{"compound": "C2Y3", "space_group": "R-3m", "method": "SevenNet-l3i5 (machine-learned potential)", "incompressibility [GPa]": 63}